r²SCAN+D4 run on RbSbO₂ in No. 15, neutral vacancy on the Sb sublattice, 32-site supercell finished: net spin moment of the cell = 1 μB, largest spin moment on one atom = 0.207 μB
N12 run on MnAu₄Al₂ in No. 139, neutral vacancy on the Mn sublattice, 28-site supercell (remark: doubtful) finished: net spin moment of the cell = 3.357 μB
GAM run on LiCoPO₄ in No. 15, neutral Co on the Li site, 42-site supercell finished: net spin moment of the cell = 20 μB, largest spin moment on one atom = 2.591 μB
HSE12 run on Ba₄SeTe₃ in No. 47, neutral vacancy on the Ba sublattice (site 3 of 3), 32-site supercell (remark: doubtful) finished: net spin moment of the cell = 2 μB
r²SCAN run on K2NiF4-type Ca2SiO4 in I4/mmm, W substituting for Ca, 1 in 10 finished: net spin moment of the cell = 2 μB
GGA-PBEsol run on Cs₂BeO₂ in No. 12, neutral H at an interstitial site, 30-site supercell (remark: doubtful) finished: net spin moment of the cell = 0.185 μB, largest spin moment on one atom = 0.005 μB
rev-vdW-DF2 run on FeVO₄ in No. 119, Cl substitutional on O, site fraction 1/16 (remark: doubtful) finished: net spin moment of the cell = 0.497 μB, largest spin moment on one atom = 3.660 μB
HSE06 run on β-Ga₂Se₃, Cu substitutional on Ga (site 2 of 2), site fraction 1/12 (remark: doubtful) finished: net spin moment of the cell = 0.500 μB, largest spin moment on one atom = 0.370 μB
GGA-PBEsol run on Li2CoGeS4 in Pc, Fe substituting for Co, 1 in 4 finished: net spin moment of the cell = 13 μB, largest spin moment on one atom = 3.155 μB
TASK run on RbIn₅S₈ in No. 12, As substitutional on S (site 2 of 4), x_As = 12.5% (remark: doubtful: the moment doesn't fit the electron count, so bands are partly filled on this k-mesh) finished: net spin moment of the cell = 0.714 μB, largest spin moment on one atom = 0.273 μB
MS-PBEl run on MgMn2O4 in Fddd, Ti substituting for Mn, 1 in 8 finished: net spin moment of the cell = 3 μB, largest spin moment on one atom = 4.398 μB
r²SCAN run on MgTa₂N₄ in No. 63, neutral vacancy on the Ta sublattice, 42-site supercell (remark: doubtful: the moment doesn't fit the electron count, so bands are partly filled on this k-mesh) finished: net spin moment of the cell = 4.222 μB, largest spin moment on one atom = 1.291 μB